Relaxed structures from a DFT study of interstitial Al at the Si core of the basal 30° Shockley partial in SiC (P63mc)

They can include metastable forms and reference structures, such as a clean host or a free molecule. Learned potentials proposed many of the starting structures, and made any amorphous part.

The defect in the dipole's cell (AlC448Si448, charge +1), relaxed in r2SCAN:
897
Lattice="19.1785 -20.1684 -0.681 18.2296 20.1684 0.7312 0 0 12.3107" pbc="T T T"
Si 11.866 0.266 0.044
C 24.288 -2.797 0.1
Si 20.796 -2.194 0.12
C 15.388 -0.329 0.08
C 17.276 -17.956 0.198
Si 20.84 -17.331 0.202
C 20.891 -5.349 0.241
Si 19.096 -4.728 0.226
C 19.039 -2.831 0.152
Si 15.484 -2.218 0.189
C 15.555 -15.434 0.287
C 20.89 -15.44 0.254
Si 19.117 -14.808 0.264
C 19.142 -12.912 0.293
C 24.503 -12.924 0.32
Si 15.586 -12.287 0.324
Si 20.927 -12.289 0.295
C 15.593 -10.404 0.324
C 20.932 -10.397 0.306
Si 17.369 -9.772 0.303
Si 22.713 -9.763 0.33
C 17.36 -7.879 0.284
C 22.703 -7.86 0.323
Si 15.58 -7.261 0.297
Si 20.915 -7.244 0.286
C 15.559 -5.375 0.269
Si 13.778 -4.755 0.309
Si 24.462 -4.689 0.274
C 13.737 -2.862 0.273
Si 10.249 -2.317 0.336
C 13.807 -12.904 0.361
C 10.258 -10.39 0.422
C 26.289 -10.4 0.396
Si 12.038 -9.773 0.373
C 12.034 -7.892 0.354
Si 10.254 -7.284 0.415
Si 26.288 -7.195 0.419
C 10.25 -5.413 0.42
C 26.287 -5.25 0.406
Si 28.072 -9.767 0.464
C 28.069 -7.849 0.499
Si 8.48 -4.783 0.495
C 8.488 -2.905 0.536
C 31.687 -5.355 0.62
Si 29.91 -4.714 0.576
Si 8.668 0.249 0.593
C 3.226 -2.844 0.673
C 29.957 -2.814 0.663
Si 5.003 -2.22 0.654
Si 31.782 -2.194 0.717
C 5.078 -0.326 0.753
C 31.903 -0.299 0.84
Si 3.331 0.314 0.783
Si 35.436 0.322 0.846
Si 30.167 0.338 0.92
C 3.429 2.204 0.879
Si 7.052 2.789 0.942
C 8.848 2.116 0.991
C 30.207 2.238 1.027
Si 33.748 2.847 0.965
C 7.091 4.687 1.001
Si 5.305 5.34 0.97
Si 7.113 7.861 1.049
Si 28.489 2.975 1.136
C 28.492 4.829 1.146
Si 10.697 5.297 1.125
Si 32.021 5.376 1.066
C 10.691 7.212 1.13
Si 26.709 5.425 1.223
C 26.708 7.299 1.22
Si 12.474 7.851 1.21
Si 28.489 7.908 1.164
C 12.468 9.752 1.223
Si 24.928 10.403 1.222
C 24.931 12.282 1.22
Si 25.006 0.428 1.332
C 24.98 2.291 1.288
Si 23.199 2.888 1.347
C 12.496 4.684 1.259
C 23.174 4.766 1.304
Si 16.073 5.351 1.324
Si 21.395 5.383 1.328
C 16.052 7.246 1.284
C 21.381 7.271 1.301
Si 17.827 7.878 1.302
Si 23.151 7.903 1.275
C 17.82 9.766 1.294
C 23.15 9.78 1.26
Si 14.253 10.387 1.268
Si 19.599 10.402 1.292
C 14.261 12.289 1.293
C 19.609 12.294 1.302
Si 12.482 12.917 1.266
Si 17.834 12.915 1.314
Si 23.162 12.911 1.269
C 17.861 14.805 1.349
C 23.178 14.793 1.302
Si 21.416 15.432 1.342
C 14.337 2.191 1.416
C 19.699 2.22 1.41
Si 12.521 2.787 1.351
Si 17.909 2.841 1.415
C 17.861 4.728 1.35
Si 16.093 15.437 1.353
C 16.146 17.333 1.417
Si 17.936 17.964 1.428
Si 27.007 -1.334 1.518
C 23.327 -0.288 1.487
Si 19.791 0.326 1.516
C 18.014 19.86 1.504
C 18.049 -0.32 1.563
Si 14.445 0.3 1.594
C 19.936 -17.958 1.727
Si 18.174 -17.327 1.745
C 16.387 -2.845 1.727
C 21.725 -2.816 1.69
Si 18.139 -2.208 1.679
Si 23.492 -2.176 1.67
C 12.659 -0.351 1.691
C 18.218 -15.438 1.797
Si 16.45 -14.804 1.825
Si 21.795 -14.814 1.802
C 21.82 -12.914 1.833
Si 18.253 -12.289 1.836
C 18.26 -10.401 1.841
Si 20.038 -9.768 1.841
C 14.694 -7.881 1.845
C 20.029 -7.871 1.826
Si 18.245 -7.253 1.816
C 18.221 -5.364 1.777
C 23.578 -5.332 1.818
Si 16.436 -4.739 1.789
Si 21.775 -4.717 1.775
Si 12.824 -2.233 1.805
C 16.472 -12.912 1.854
Si 12.926 -12.273 1.909
Si 23.608 -12.293 1.856
C 12.928 -10.397 1.903
C 23.611 -10.394 1.875
Si 14.703 -9.771 1.865
Si 25.395 -9.76 1.925
C 25.389 -7.843 1.939
Si 12.913 -7.265 1.881
Si 23.595 -7.234 1.865
C 12.893 -5.379 1.864
Si 11.113 -4.757 1.942
C 11.065 -2.832 1.95
Si 9.366 -9.772 1.97
C 9.364 -7.898 1.959
Si 7.591 -7.274 2.019
C 7.6 -5.4 2.044
Si 27.254 -4.69 1.983
Si 28.987 -7.246 2.059
C 29.02 -5.354 2.091
Si 5.842 -4.748 2.107
Si 7.667 -2.258 2.118
Si 32.6 -4.729 2.185
C 5.879 -2.855 2.167
Si 2.357 -2.207 2.223
C 7.828 -0.366 2.196
C 27.507 -2.87 2.292
C 32.655 -2.828 2.261
Si 29.27 -2.228 2.321
Si 34.456 -2.203 2.285
C 2.427 -0.312 2.3
Si 0.677 0.32 2.324
Si 6.029 0.289 2.281
C 34.54 -0.307 2.376
Si 32.788 0.329 2.413
C 6.128 2.176 2.449
Si 4.347 2.821 2.435
C 29.398 -0.345 2.474
C 32.854 2.218 2.501
C 4.396 4.715 2.493
Si 9.78 2.728 2.621
Si 31.104 2.863 2.565
C 9.791 4.647 2.629
C 31.127 4.75 2.611
Si 8.001 5.31 2.564
C 8.009 7.223 2.592
Al 27.744 0.606 2.67
C 27.611 2.468 2.691
Si 29.374 5.424 2.682
C 29.378 7.298 2.694
Si 9.794 7.848 2.66
C 9.791 9.755 2.69
Si 25.844 2.946 2.798
C 25.816 4.809 2.782
Si 13.393 5.329 2.8
Si 24.046 5.411 2.829
C 13.376 7.23 2.764
C 18.72 7.257 2.847
C 24.04 7.29 2.811
Si 15.155 7.865 2.812
Si 20.492 7.888 2.841
Si 25.817 7.909 2.766
C 15.148 9.757 2.812
C 20.488 9.772 2.828
C 25.816 9.78 2.752
Si 11.578 10.383 2.757
Si 16.929 10.394 2.832
Si 22.263 10.406 2.806
C 11.586 12.286 2.79
C 16.94 12.29 2.848
C 22.271 12.292 2.81
Si 15.163 12.911 2.842
Si 20.5 12.916 2.841
C 26.056 -0.384 2.922
C 11.605 2.136 2.894
C 22.347 2.231 2.903
Si 15.233 2.825 2.943
Si 20.565 2.853 2.935
C 15.188 4.714 2.864
C 20.524 4.739 2.88
Si 18.74 5.364 2.882
C 15.192 14.805 2.879
C 20.523 14.802 2.875
Si 18.758 15.436 2.897
Si 22.428 0.34 3.016
C 17.032 2.208 2.964
C 18.805 17.33 2.957
C 15.397 -0.333 3.124
C 20.69 -0.31 3.072
Si 17.139 0.313 3.076
C 19.043 -2.833 3.232
Si 20.803 -2.199 3.203
C 17.277 -17.956 3.276
Si 20.841 -17.332 3.277
C 20.89 -15.441 3.331
Si 19.117 -14.808 3.341
C 15.56 -5.376 3.343
C 20.892 -5.354 3.319
Si 19.098 -4.729 3.305
C 13.738 -2.867 3.329
C 24.46 -2.834 3.263
Si 15.484 -2.221 3.253
Si 11.787 0.255 3.292
C 15.556 -15.434 3.364
C 13.807 -12.903 3.438
C 19.142 -12.913 3.37
C 24.5 -12.923 3.397
Si 15.587 -12.287 3.4
Si 20.927 -12.29 3.372
C 15.593 -10.404 3.399
C 20.932 -10.397 3.383
Si 12.038 -9.773 3.449
Si 17.369 -9.772 3.379
Si 22.714 -9.765 3.407
C 12.034 -7.892 3.431
C 17.361 -7.879 3.36
C 22.705 -7.862 3.402
Si 15.581 -7.261 3.374
Si 20.915 -7.247 3.364
Si 13.78 -4.758 3.381
Si 24.476 -4.732 3.365
C 10.258 -10.388 3.5
C 26.289 -10.404 3.473
Si 28.075 -9.777 3.543
Si 10.254 -7.285 3.483
Si 26.29 -7.232 3.497
C 10.248 -5.416 3.49
C 26.292 -5.323 3.48
Si 26.252 -2.305 3.538
C 28.075 -7.866 3.576
Si 8.477 -4.789 3.584
C 8.474 -2.917 3.647
Si 10.227 -2.316 3.596
C 31.705 -5.368 3.706
Si 29.938 -4.733 3.679
C 3.226 -2.843 3.744
Si 5.005 -2.22 3.723
C 30.072 -2.843 3.839
Si 31.837 -2.196 3.846
C 5.087 -0.325 3.796
Si 3.335 0.314 3.84
Si 8.593 0.264 3.842
Si 35.44 0.322 3.929
C 31.922 -0.298 3.967
Si 30.178 0.341 4.026
C 3.432 2.204 3.954
Si 7.037 2.804 4.027
Si 33.749 2.847 4.044
Si 5.301 5.344 4.048
C 8.813 2.14 4.088
C 30.214 2.238 4.108
C 7.083 4.697 4.08
Si 32.023 5.376 4.144
Si 7.112 7.859 4.126
C 10.216 -0.506 4.159
Si 28.488 2.962 4.222
C 28.493 4.824 4.241
Si 10.698 5.297 4.2
C 10.691 7.212 4.207
Si 28.489 7.911 4.243
C 25.005 2.224 4.342
C 12.501 4.689 4.33
Si 26.712 5.426 4.302
C 26.71 7.301 4.298
Si 12.475 7.849 4.289
C 12.47 9.748 4.304
C 23.151 9.78 4.339
Si 14.256 10.384 4.347
Si 24.928 10.404 4.299
C 24.932 12.284 4.297
Si 12.491 12.907 4.344
Si 23.162 12.912 4.344
Si 12.533 2.797 4.423
Si 23.221 2.86 4.417
C 17.861 4.726 4.428
C 23.183 4.749 4.381
Si 16.072 5.349 4.402
Si 21.402 5.374 4.407
C 16.051 7.245 4.362
C 21.385 7.265 4.38
Si 17.827 7.877 4.38
Si 23.152 7.903 4.353
C 17.821 9.765 4.372
Si 19.599 10.4 4.369
C 14.267 12.283 4.372
C 19.609 12.293 4.38
Si 17.835 12.914 4.393
C 17.864 14.804 4.428
C 23.179 14.794 4.375
Si 16.096 15.436 4.433
Si 21.416 15.433 4.417
C 23.353 -0.308 4.55
Si 25.097 0.322 4.457
C 14.352 2.192 4.488
C 19.695 2.217 4.487
Si 17.906 2.838 4.493
C 16.15 17.332 4.498
Si 17.938 17.964 4.508
C 18.031 -0.319 4.641
Si 19.782 0.323 4.593
C 18.016 19.859 4.584
C 12.842 -0.366 4.746
Si 14.529 0.299 4.654
C 19.94 -17.959 4.805
Si 18.175 -17.328 4.824
C 16.376 -2.842 4.805
C 21.727 -2.827 4.76
Si 18.132 -2.208 4.755
Si 23.492 -2.195 4.756
C 18.219 -15.439 4.875
Si 16.45 -14.804 4.904
Si 21.792 -14.811 4.881
C 16.471 -12.912 4.932
C 21.818 -12.913 4.911
Si 18.253 -12.289 4.914
Si 23.606 -12.296 4.935
C 18.259 -10.401 4.918
Si 14.708 -9.776 4.943
Si 20.038 -9.769 4.919
C 14.705 -7.893 4.922
C 20.028 -7.872 4.904
Si 18.243 -7.254 4.893
Si 23.596 -7.243 4.949
C 12.926 -5.419 4.941
C 18.218 -5.364 4.854
C 23.58 -5.347 4.905
Si 16.431 -4.738 4.867
Si 21.777 -4.726 4.852
Si 12.868 -2.26 4.877
Si 12.928 -12.27 4.988
C 12.93 -10.395 4.981
C 23.609 -10.398 4.954
Si 9.367 -9.768 5.049
Si 25.394 -9.768 5.005
C 9.367 -7.89 5.038
C 25.388 -7.858 5.02
Si 12.93 -7.286 4.958
Si 11.153 -4.837 5.016
Si 27.207 -4.705 5.045
C 11.165 -3.008 5.018
Si 7.59 -7.276 5.099
Si 28.975 -7.245 5.136
C 7.592 -5.404 5.125
C 27.23 -2.778 5.064
C 28.991 -5.34 5.169
Si 5.832 -4.754 5.185
C 5.847 -2.869 5.246
Si 7.604 -2.25 5.2
Si 32.611 -4.732 5.269
Si 2.365 -2.207 5.301
Si 29.071 -2.167 5.298
C 7.616 -0.356 5.297
C 32.695 -2.837 5.362
Si 34.474 -2.203 5.377
C 2.447 -0.312 5.377
Si 0.687 0.319 5.403
Si 5.932 0.305 5.372
C 29.185 -0.272 5.517
C 34.556 -0.306 5.462
Si 32.811 0.334 5.498
C 6.103 2.19 5.529
Si 4.337 2.833 5.515
C 32.859 2.222 5.582
Si 31.107 2.866 5.643
C 4.39 4.722 5.571
Si 8.003 5.31 5.641
Si 9.799 2.741 5.688
C 9.796 4.654 5.706
C 31.131 4.752 5.689
C 8.009 7.222 5.67
Si 9.794 7.845 5.739
C 27.598 2.373 5.76
Si 29.379 5.432 5.76
C 13.374 7.228 5.844
C 29.381 7.303 5.773
Si 25.818 7.912 5.842
C 9.791 9.751 5.771
C 25.817 9.783 5.829
Si 11.575 10.384 5.835
C 10.243 -0.515 5.898
Si 25.839 2.923 5.862
C 15.186 4.713 5.944
C 25.821 4.793 5.852
Si 13.39 5.325 5.881
Si 24.05 5.404 5.903
C 18.721 7.256 5.924
C 24.043 7.286 5.887
Si 15.154 7.864 5.891
Si 20.493 7.887 5.917
C 15.147 9.756 5.891
C 20.488 9.772 5.905
Si 16.93 10.392 5.91
Si 22.264 10.407 5.883
C 11.579 12.292 5.867
C 16.941 12.288 5.927
C 22.273 12.294 5.888
Si 15.165 12.909 5.921
Si 20.501 12.917 5.919
C 25.958 -0.297 6.002
C 11.636 2.155 5.954
C 17.027 2.208 6.044
C 22.354 2.228 5.975
Si 15.228 2.824 6.023
Si 20.569 2.851 6.008
C 20.525 4.737 5.957
Si 18.741 5.363 5.958
C 15.199 14.801 5.959
C 20.526 14.803 5.953
Si 18.76 15.437 5.976
C 18.809 17.331 6.036
C 20.693 -0.311 6.14
Si 22.439 0.336 6.079
Si 27.601 0.553 6.123
C 15.385 -0.329 6.233
Si 11.866 0.266 6.198
Si 17.13 0.314 6.171
C 19.041 -2.834 6.304
C 24.429 -2.806 6.341
Si 15.48 -2.218 6.341
Si 20.801 -2.2 6.274
C 17.279 -17.955 6.356
Si 20.841 -17.331 6.357
C 15.556 -15.433 6.444
C 20.89 -15.441 6.409
Si 19.117 -14.808 6.419
C 19.142 -12.913 6.448
C 17.36 -7.88 6.439
Si 20.914 -7.248 6.442
C 15.558 -5.376 6.423
C 20.891 -5.356 6.396
Si 19.097 -4.73 6.38
Si 24.471 -4.709 6.445
C 13.735 -2.863 6.426
Si 26.208 -2.145 6.433
C 13.807 -12.904 6.517
C 24.502 -12.926 6.476
Si 15.587 -12.287 6.48
Si 20.926 -12.29 6.451
C 15.592 -10.404 6.48
C 20.931 -10.399 6.462
Si 12.038 -9.773 6.528
Si 17.369 -9.773 6.458
Si 22.712 -9.767 6.487
C 12.034 -7.892 6.509
C 22.703 -7.865 6.482
Si 15.58 -7.261 6.452
Si 13.778 -4.755 6.463
Si 10.249 -2.317 6.491
C 10.258 -10.389 6.579
C 26.289 -10.406 6.553
Si 28.073 -9.776 6.621
Si 10.254 -7.284 6.57
Si 26.284 -7.229 6.574
C 10.25 -5.413 6.575
C 26.278 -5.319 6.555
C 28.069 -7.863 6.654
Si 8.48 -4.783 6.65
Si 29.912 -4.708 6.738
C 8.487 -2.905 6.691
Si 8.668 0.249 6.748
C 31.686 -5.354 6.778
C 3.227 -2.844 6.829
C 29.965 -2.808 6.824
Si 5.004 -2.22 6.81
Si 31.783 -2.195 6.885
C 5.079 -0.326 6.908
Si 3.332 0.314 6.939
C 31.894 -0.297 7.009
Si 35.443 0.323 7.009
C 3.429 2.204 7.035
Si 30.157 0.346 7.076
C 8.848 2.116 7.147
Si 7.052 2.788 7.097
Si 33.75 2.849 7.124
Si 5.304 5.338 7.125
C 30.206 2.242 7.181
C 7.091 4.686 7.157
Si 32.022 5.376 7.224
Si 7.113 7.858 7.205
Si 28.484 2.976 7.288
C 28.491 4.829 7.308
Si 10.697 5.296 7.281
C 10.691 7.211 7.287
Si 28.489 7.909 7.321
C 24.991 2.261 7.428
C 12.496 4.684 7.415
Si 26.712 5.43 7.371
C 16.052 7.247 7.44
C 26.71 7.303 7.371
Si 12.473 7.851 7.368
Si 23.152 7.902 7.429
C 12.468 9.751 7.383
C 17.821 9.766 7.45
C 23.151 9.779 7.415
Si 14.253 10.387 7.425
Si 19.599 10.401 7.446
Si 24.928 10.403 7.378
C 14.26 12.288 7.449
C 24.931 12.282 7.376
Si 12.481 12.917 7.421
Si 23.162 12.911 7.424
Si 25.053 0.366 7.53
Si 12.521 2.786 7.507
Si 23.212 2.875 7.494
C 17.86 4.729 7.504
C 23.178 4.758 7.457
Si 16.072 5.351 7.479
Si 21.398 5.379 7.484
C 21.383 7.268 7.457
Si 17.827 7.878 7.457
C 19.609 12.293 7.457
Si 17.836 12.914 7.47
C 17.865 14.803 7.506
C 23.179 14.793 7.458
Si 16.098 15.436 7.514
Si 21.417 15.432 7.498
C 23.323 -0.291 7.64
C 14.336 2.19 7.571
C 19.694 2.22 7.56
Si 17.906 2.841 7.567
C 16.159 17.331 7.585
Si 17.943 17.964 7.59
C 18.04 -0.321 7.711
Si 14.444 0.299 7.748
Si 19.78 0.325 7.661
C 18.019 19.86 7.663
C 21.711 -2.821 7.837
Si 18.129 -2.209 7.826
Si 23.475 -2.176 7.824
C 12.658 -0.351 7.846
C 19.938 -17.957 7.883
Si 18.175 -17.326 7.902
C 18.219 -5.366 7.93
Si 16.434 -4.74 7.943
Si 21.771 -4.72 7.928
C 16.38 -2.847 7.878
C 18.219 -15.438 7.953
Si 16.451 -14.803 7.982
Si 21.795 -14.814 7.958
C 16.472 -12.912 8.01
C 21.819 -12.915 7.988
Si 18.253 -12.289 7.992
Si 23.607 -12.295 8.012
C 18.259 -10.402 7.996
C 23.609 -10.398 8.032
Si 14.702 -9.772 8.021
Si 20.037 -9.769 7.997
C 14.694 -7.881 8
C 20.027 -7.873 7.981
Si 12.913 -7.265 8.036
Si 18.243 -7.254 7.97
Si 23.593 -7.236 8.026
C 12.893 -5.379 8.02
C 23.574 -5.336 7.98
C 27.211 -2.721 8.004
Si 12.824 -2.233 7.959
Si 12.924 -12.276 8.066
C 12.927 -10.399 8.059
Si 9.366 -9.771 8.126
Si 25.393 -9.765 8.084
C 9.364 -7.897 8.114
C 25.384 -7.852 8.098
Si 11.113 -4.757 8.097
Si 27.192 -4.662 8.094
C 11.065 -2.832 8.105
Si 7.592 -7.274 8.175
Si 28.969 -7.229 8.211
C 7.6 -5.399 8.2
C 28.978 -5.319 8.238
Si 5.842 -4.748 8.262
Si 32.594 -4.725 8.341
C 5.88 -2.855 8.322
Si 7.667 -2.258 8.274
Si 29.059 -2.159 8.343
C 32.648 -2.828 8.419
Si 2.359 -2.207 8.381
Si 34.45 -2.201 8.445
C 7.829 -0.366 8.352
Si 6.029 0.289 8.436
C 2.43 -0.312 8.457
C 34.535 -0.306 8.533
Si 0.68 0.321 8.482
Si 27.624 0.558 8.483
C 29.266 -0.288 8.613
Si 32.78 0.33 8.569
C 6.128 2.176 8.604
Si 4.348 2.821 8.591
C 4.396 4.715 8.649
C 32.851 2.22 8.657
Si 31.1 2.864 8.722
Si 8.001 5.31 8.72
C 8.009 7.223 8.749
Si 9.78 2.728 8.776
C 9.791 4.647 8.785
C 31.126 4.749 8.768
Si 29.37 5.414 8.844
Si 9.793 7.848 8.817
C 9.789 9.755 8.849
C 27.61 2.373 8.85
Si 25.843 2.956 8.929
C 25.828 4.814 8.923
C 13.375 7.231 8.921
C 29.375 7.291 8.854
Si 25.818 7.908 8.92
C 25.817 9.779 8.908
Si 11.572 10.39 8.913
C 11.573 12.3 8.944
C 11.605 2.136 9.05
C 22.335 2.243 9.049
C 15.188 4.715 9.019
C 20.519 4.744 9.034
Si 13.392 5.33 8.955
Si 18.737 5.366 9.036
Si 24.049 5.412 8.979
C 18.719 7.259 9.002
C 24.042 7.29 8.964
Si 15.154 7.866 8.968
Si 20.49 7.891 8.994
C 15.146 9.759 8.968
C 20.487 9.774 8.982
Si 16.928 10.395 8.987
Si 22.264 10.406 8.961
C 16.937 12.291 9.004
C 22.272 12.292 8.966
Si 15.16 12.913 8.998
Si 20.501 12.916 8.997
C 15.188 14.807 9.035
C 20.525 14.802 9.031
C 26.017 -0.228 9.077
Si 22.392 0.351 9.146
C 17.031 2.208 9.118
Si 15.233 2.826 9.098
Si 20.558 2.858 9.083
Si 18.76 15.436 9.054
C 18.81 17.33 9.116
C 20.661 -0.308 9.212
Si 17.137 0.313 9.23
Si 20.769 -2.196 9.339
C 15.395 -0.334 9.278
C 17.276 -17.955 9.431
Si 20.842 -17.331 9.433
C 19.021 -2.835 9.378
C 24.423 -2.779 9.399
Si 15.483 -2.222 9.407
Si 26.211 -2.097 9.403
Si 11.788 0.255 9.448
C 15.556 -15.433 9.519
C 20.891 -15.44 9.487
Si 19.117 -14.808 9.497
C 19.142 -12.912 9.526
Si 20.927 -12.29 9.528
C 20.931 -10.398 9.539
Si 17.369 -9.772 9.535
C 17.36 -7.879 9.515
Si 15.581 -7.261 9.53
Si 20.913 -7.247 9.519
C 15.56 -5.376 9.498
C 20.886 -5.355 9.472
Si 13.779 -4.758 9.537
Si 19.092 -4.73 9.457
Si 24.468 -4.691 9.515
C 13.737 -2.867 9.484
C 13.808 -12.904 9.594
C 24.501 -12.922 9.554
Si 15.587 -12.287 9.556
C 15.592 -10.404 9.554
C 26.289 -10.4 9.631
Si 12.037 -9.773 9.604
Si 22.713 -9.765 9.563
C 12.034 -7.892 9.586
C 22.702 -7.863 9.558
Si 10.254 -7.285 9.638
Si 26.283 -7.21 9.645
C 10.249 -5.415 9.645
C 26.275 -5.293 9.62
C 10.257 -10.388 9.656
Si 28.072 -9.768 9.698
C 28.066 -7.852 9.73
Si 8.478 -4.789 9.739
Si 29.898 -4.702 9.812
C 8.475 -2.916 9.802
Si 10.228 -2.316 9.752
C 31.677 -5.35 9.854
C 3.228 -2.843 9.901
C 29.936 -2.804 9.896
Si 5.006 -2.22 9.879
Si 31.761 -2.189 9.96
C 5.088 -0.325 9.952
Si 3.337 0.314 9.996
Si 8.594 0.264 9.998
C 31.874 -0.295 10.096
Si 35.438 0.323 10.081
Si 30.124 0.353 10.15
C 3.433 2.204 10.11
C 8.813 2.14 10.243
Si 7.038 2.804 10.183
Si 33.748 2.848 10.198
C 7.083 4.697 10.236
Si 5.301 5.344 10.204
C 10.217 -0.506 10.314
C 30.208 2.237 10.263
Si 32.022 5.375 10.3
Si 7.112 7.861 10.283
Si 28.476 2.911 10.382
C 28.48 4.788 10.398
Si 10.699 5.298 10.356
C 10.691 7.213 10.363
Si 12.473 7.852 10.445
Si 28.488 7.91 10.398
Si 24.998 0.492 10.491
C 24.962 2.346 10.47
C 12.501 4.689 10.485
C 23.166 4.781 10.533
Si 26.711 5.42 10.455
C 16.051 7.246 10.518
C 21.379 7.276 10.535
C 26.71 7.296 10.453
Si 17.826 7.879 10.535
Si 23.151 7.903 10.507
C 12.467 9.755 10.46
C 17.82 9.767 10.527
C 23.151 9.78 10.494
Si 14.251 10.389 10.502
Si 19.598 10.402 10.524
Si 24.928 10.403 10.454
C 14.257 12.291 10.527
C 19.608 12.294 10.535
C 24.932 12.283 10.452
Si 12.476 12.922 10.498
Si 17.834 12.915 10.548
Si 23.163 12.911 10.5
C 23.179 14.793 10.531
C 14.354 2.192 10.644
C 19.694 2.221 10.642
Si 12.534 2.797 10.578
Si 17.905 2.84 10.648
Si 23.192 2.909 10.56
C 17.859 4.728 10.583
Si 16.071 5.35 10.557
Si 21.39 5.39 10.56
C 17.861 14.805 10.583
Si 16.093 15.437 10.588
Si 21.417 15.433 10.573
C 23.295 -0.267 10.671
Si 19.775 0.326 10.745
C 16.147 17.333 10.653
Si 17.936 17.964 10.664
C 18.015 19.86 10.739
Si 23.401 -2.159 10.844
C 18.027 -0.318 10.797
Si 14.531 0.299 10.811
C 21.669 -2.819 10.89
Si 18.128 -2.208 10.91
C 12.844 -0.366 10.902
C 19.939 -17.959 10.96
Si 18.175 -17.328 10.978
C 18.219 -15.438 11.03
Si 21.792 -14.809 11.036
Si 18.242 -7.253 11.049
C 18.217 -5.363 11.011
C 23.574 -5.335 11.05
Si 16.43 -4.737 11.023
Si 21.767 -4.717 11
C 16.373 -2.842 10.961
C 27.169 -2.705 11.021
Si 12.87 -2.26 11.034
Si 16.45 -14.804 11.059
C 16.472 -12.911 11.088
C 21.819 -12.911 11.066
Si 12.926 -12.273 11.142
Si 18.253 -12.289 11.069
Si 23.608 -12.292 11.091
C 12.929 -10.396 11.137
C 18.259 -10.401 11.074
C 23.612 -10.392 11.11
Si 14.708 -9.777 11.099
Si 20.037 -9.768 11.075
C 14.705 -7.894 11.078
C 20.027 -7.87 11.06
Si 12.93 -7.286 11.114
Si 23.593 -7.231 11.099
C 12.927 -5.418 11.097
Si 9.367 -9.768 11.204
Si 25.395 -9.755 11.162
C 9.367 -7.89 11.193
C 25.389 -7.835 11.176
Si 11.153 -4.837 11.171
Si 27.174 -4.636 11.169
C 11.166 -3.008 11.174
Si 7.59 -7.276 11.254
Si 28.963 -7.22 11.288
C 7.593 -5.404 11.28
C 28.967 -5.305 11.315
Si 5.833 -4.754 11.341
Si 32.595 -4.727 11.414
C 5.847 -2.869 11.402
Si 7.604 -2.25 11.356
Si 29.02 -2.156 11.424
C 32.65 -2.831 11.485
Si 2.364 -2.207 11.456
Si 34.45 -2.201 11.516
C 7.617 -0.356 11.453
C 2.446 -0.312 11.532
Si 5.932 0.305 11.528
C 29.182 -0.27 11.649
C 34.542 -0.306 11.605
Si 0.686 0.319 11.557
Si 32.793 0.332 11.632
C 6.104 2.19 11.685
C 32.855 2.221 11.732
Si 4.337 2.833 11.671
C 4.39 4.723 11.727
Si 9.799 2.741 11.844
Si 31.103 2.863 11.796
C 31.128 4.75 11.843
Si 8.003 5.311 11.797
C 8.009 7.224 11.826
C 9.796 4.654 11.861
Si 29.374 5.424 11.909
C 29.378 7.297 11.924
Si 9.794 7.849 11.894
C 9.788 9.758 11.925
C 25.801 -0.091 11.986
C 27.586 2.319 11.958
Si 25.826 2.929 12.017
C 25.822 4.796 12.011
Si 13.391 5.326 12.036
C 13.374 7.229 11.998
C 24.042 7.289 12.044
Si 15.153 7.865 12.046
Si 25.818 7.909 11.999
C 15.146 9.759 12.045
C 25.817 9.781 11.985
Si 11.571 10.393 11.99
Si 22.264 10.407 12.038
C 11.57 12.305 12.023
C 22.272 12.294 12.043
Si 25.881 -1.951 12.109
C 10.244 -0.515 12.054
C 11.636 2.155 12.109
C 22.351 2.247 12.131
C 15.186 4.714 12.1
C 20.521 4.743 12.112
Si 18.738 5.366 12.114
Si 24.046 5.409 12.059
C 18.719 7.259 12.079
Si 20.49 7.892 12.073
C 20.487 9.775 12.061
Si 16.928 10.394 12.065
C 16.938 12.291 12.081
Si 15.16 12.913 12.074
Si 20.501 12.917 12.074
C 15.188 14.806 12.11
C 20.525 14.804 12.108
Si 18.759 15.437 12.13
Si 22.422 0.354 12.22
Si 27.56 0.463 12.165
C 17.029 2.208 12.201
Si 15.229 2.825 12.179
Si 20.564 2.857 12.164
C 18.809 17.332 12.191
C 20.688 -0.306 12.299
Si 17.134 0.314 12.331
